First-principles data

Crystal  Case  Theory  Remark  Vibrational frequency in the harmonic approximation [1/cm]
otherwise H-covered Si(001)-2×1  band of the symmetric Si-B stretch of BH2 bonded to two Si (mixed with the motion of the slab's own bonds; one mode per cell) at the reacting site after the step B2H6(g) → BH3* + BH3(g) (at the two atoms of one dimer (bare Si and bare Si)), 2.4 nm² cell  DFT-PBEsol  the product may have lower forms  586
amorphous SiO2 with 2.1 OSiMe3 and 2.1 OH per nm²  band of the bend of OH bonded to Si (mixed with the motion of the slab's own bonds; Si-O stretch of OH bonded to Si; one mode per cell), 1.5 nm² cell  r2SCAN+rVV10  such values missed their lab check in r2SCAN+rVV10; one small patch, and a learned potential made the glass  980